{"compound": "hydroxylated m-HfO2(-111) with terminal and bridging OH coverages of 2.3 and 2.3 nm⁻²", "system": "N atom (in C8H24N4Ta; bonded to 2 C and Ta, and to Hf of the surface) of the adsorbed product of the step O-H* + Ta(NMe2)5 → O-Ta(NMe2)4* + HNMe2, coverage = 0.76/nm2", "method": "r2SCAN ΔSCF on r2SCAN+rVV10 geometries", "remark": "not checked against measurements; the product may have lower forms", "ΔBE(N 1s) referenced to N with 2 C neighbors and one Ta neighbor in gaseous Ta(NMe2)5, 5-atom average [eV]": -0.08, "ΔBE_initial(N 1s) vs. N bonded to 2 C and Ta in gas-phase Ta(NMe2)5, 5-atom mean [eV]": 0.78, "final-state (screening) part of the N 1s shift relative to N bonded to 2 C and Ta in gaseous Ta(NMe2)5, a mean over 5 such atoms [eV]": -0.86}